Calculations on free-standing monolayer h-BN with a Stone-Wales defect and one adsorbed Au atom (where it lands from below) with r2SCAN+rVV10 (remark: the atom heals the defect) yield a Bader charge of Au of -0.32 e, a Hirshfeld moment of Au of 0.55 μB, a net spin moment of 1 μB and a shortest Au-B distance of 2.18 Å.

With r2SCAN+rVV10, we obtain for single Au atom on free-standing ML 1H-WS<sub>2</sub> with a pair of nearest-neighbour vacant S columns (where it lands) a Bader charge of Au of -0.23 e, a Hirshfeld moment of Au of 0.03 μB, a net spin moment of 1 μB and a shortest Au-W distance of 2.71 Å.